Simulation summary

Crystal & Space group & Case & Functional & Energy relative to the unstrained cell [meV/atom] & Mean in-plane stress, positive in tension [GPa] \\
\hline
SnGe₂C₃Si₂ & No. 1 & biaxially strained by +2.4% in the (001) plane & r2SCAN meta-GGA & 12.87 & 5.886 \\
NbV2Si & Ama2 & -0.5% biaxial strain in the (100) plane & PET-MAD-S 1.6 (machine-learned potential) & 0.724 & -1.617 \\